triclinic Cu3Mn2O8 (space group P-1) / r2SCAN+U / formation energy relative to the convex hull 200 meV atom⁻¹ / density 4.76 g/cm3
triclinic Ni2Rh5Ir2 (space group P-1) / r²SCAN / total magnetic moment per atom 0.3 μB/atom
Zr5In3 (space group Cmmm) / r²SCAN / ρλ product along the least favorable axis 22.8 ×10⁻¹⁶ Ω m²
monoclinic LaCl2F (space group C2/c) / r²SCAN / absolute value of eQV_zz/h at the chlorine nucleus 10.6 MHz / max. NQR freq. (Cl) 5.58 MHz / EFG V_zz (F) 4.40 ×10²¹ V/m² / η_Q(F) 0.36
orthorhombic Ag3ClF2 (space group Pmmn) / r2SCAN + spin-orbit coupling / valence-band spin splitting 0.00 meV / spin-splitting coefficient α_VB 0.00 eV Å / conduction-electron spin splitting 0.00 meV / spin-splitting parameter α of the conduction band 0.00 eV Å
hexagonal Ca3NiAl3Sn2 (space group P-62m) / r²SCAN / absolute value of eQV_zz/h at the nickel nucleus 13.1 MHz / max. NQR freq. (Ni) 6.53 MHz / EFG V_zz (Al) -1.58 ×10²¹ V/m² / η_Q(Al) 0.02 / absolute value of eQV_zz/h at the aluminum nucleus 5.61 MHz / max. NQR freq. (Al) 1.68 MHz
triclinic CrW2TeO12 (space group P1) / r²SCAN / energy separation ΔE to the next valence band 0.04 eV
orthorhombic Hf3Ir2Si3 (space group Cmcm) / r²SCAN / DOS at the Fermi level (SOC included) 0.49 per eV per atom / cohesive energy including spin-orbit coupling 6.64 eV/atom
Sc3OsAl3Si2 (space group P-62m) / r²SCAN / ρλ product along the least favorable axis 52.2 ×10⁻¹⁶ Ω m²
orthorhombic KNa4FeO4 (space group Pbca) / r2SCAN+U shifted to the HSE06 gap / direct absorption onset at α = 1 μm⁻¹ 3.64 eV / calculated optical absorption onset relative to E_g 0.04 eV / direct absorption onset at α = 10 μm⁻¹ 5.03 eV / direct absorption coefficient at 589 nm 0.00 per μm / limiting efficiency of a 0.5-micrometre-thick solar cell based on the direct absorption spectrum 0.7 %
monoclinic NbV2Ga2 (space group C2/m) / r²SCAN / ρλ product along the least favorable axis 26.3 ×10⁻¹⁶ Ω m²
hexagonal RhCu6Au2 (space group P6/mmm) / r²SCAN / mean Bader effective charge Q_B of Rh -0.31 e / mean Bader effective charge Q_B of Cu 0.19 e / mean Bader effective charge Q_B of Au -0.41 e
orthorhombic Ag2ScF5 (space group Pnma) / r²SCAN / Pugh's ductility index (B/G) 3.84 / longitudinal acoustic velocity 4.11 km s⁻¹ / shear sound velocity 1.81 km s⁻¹ / average sound velocity 2.04 km s⁻¹ / Debye temperature T_D 258 K / κ_L,min 0.78 W m⁻¹ K⁻¹
monoclinic CoRh6Pt2 (space group C2/m) / r²SCAN / absolute local spin moment on Co including SOC 2.30 Bohr magnetons / absolute local spin moment on Rh including SOC 0.36 Bohr magnetons / total spin magnetic moment with spin-orbit coupling 4.59 μB per formula unit
triclinic C14H12BBrF4O2 (space group P-1) / HSE / calculated smallest direct band-gap energy E_g,dir 4.81 eV / calculated SOC-corrected band gap 4.75 eV
rhombohedral Ta2VC2 (space group R-3m) / r²SCAN / mean atoms-in-molecules (AIM) basin volume for Ta 14.7 Å³ / mean atoms-in-molecules (AIM) basin volume for V 7.9 Å³ / mean atoms-in-molecules (AIM) basin volume for C 11.0 Å³
tetragonal KTlH2Cl4 (space group I422) / HSE / calculated band gap E_g 5.0 eV
trigonal CsYPuBr6 (space group P-31c) / r2SCAN+rVV10 / Y–Br nearest-neighbor distance 2.81 Å / Pu–Br nearest-neighbor distance 2.99 Å / Cs–Br nearest-neighbor distance 3.54 Å
ScRu2RhC (space group P4/mmm) / r²SCAN / EFG V_zz (Sc) -0.61 ×10²¹ V/m² / η_Q(Sc) 0.00 / absolute value of eQV_zz/h at the scandium nucleus 3.25 MHz / max. NQR freq. (Sc) 0.696 MHz / EFG V_zz (Ru) 5.95 ×10²¹ V/m² / η_Q(Ru) 0.46
triclinic Yb3Ge8 (space group P-1) / r²SCAN / mean imaginary dielectric constant ε₂ due to interband transitions at wavelengths of 800 to 2500 nm 27
HfTa2Al2 (space group P4/mbm) / r²SCAN / 5d-projected electron count per Hf site in the occupied bands 3.0 / centre of gravity of the occupied Hf 5d states with respect to the Fermi energy -1.64 eV / 5d-projected electron count per Ta site in the occupied bands 4.2 / centre of gravity of the occupied Ta 5d states with respect to the Fermi energy -1.69 eV / 3p-projected electron count per Al site in the occupied bands 2.3 / centre of gravity of the occupied Al 3p states with respect to the Fermi energy -2.78 eV
rhombohedral BaNb2O3(PO4)2 (space group R-3m) / r2SCAN + spin-orbit coupling / valence-band spin splitting 0.00 meV / spin-splitting coefficient α_VB 0.00 eV Å / conduction-electron spin splitting 0.00 meV / spin-splitting parameter α of the conduction band 0.00 eV Å
Ir6CuGa5 (space group Cmmm) / r²SCAN / density of electronic states at ε_F 0.20 per eV per atom
orthorhombic Rb2NaZnCl5 (space group Cmc2_1) / r2SCAN+rVV10 / E_f -2.0 eV/atom
Ba2SiSe2S2 (space group P21/m) / r2SCAN+rVV10 / C11 60.3 GPa / C12 17.3 GPa / C13 26.1 GPa / C22 71.7 GPa / C23 19.9 GPa / C33 60.8 GPa
orthorhombic Ba3CaSe4 (space group Cmmm) / r2SCAN+rVV10 / electron effective mass m_n* (density of states) 0.59 m_0 / conduction-band effective DOS at 300 K 1.1e+19 cm^-3 / splitting between the lowest and second-lowest conduction bands 0.07 eV / m_h* 0.77 m_0 / hole DOS mass m_dh 1.9 m_0 / valence band effective density of states N_v at 300 K 6.7e+19 cm^-3
trigonal LiAc(SO4)2 (space group P-3m1) / r²SCAN / mean Bader effective charge Q_B of Li 0.93 e / mean Bader effective charge Q_B of Ac 2.44 e / mean Bader effective charge Q_B of S 4.10 e / mean Bader effective charge Q_B of O -1.45 e
HfSnO4 (space group I41/a) / r2SCAN shifted to the HSE06 gap / index of refraction at 589 nm for light polarized perpendicular to the c-axis 2.13 / c-axis refractive index at 589 nm 2.05
VRh4Pt3 (space group I4/mmm) / r²SCAN / ρλ product along the least favorable axis 15.2 ×10⁻¹⁶ Ω m²
trigonal YMg2Au3 (space group P-3m1) / r²SCAN / E_f -0.7 eV/atom
tetragonal FePd12Ga3 (space group P4/mmm) / r²SCAN / total magnetic moment per atom 0.0 μB/atom
hexagonal YbCuPb (space group P6_3/mmc) / r²SCAN / ρλ product along the least favorable axis 19.8 ×10⁻¹⁶ Ω m²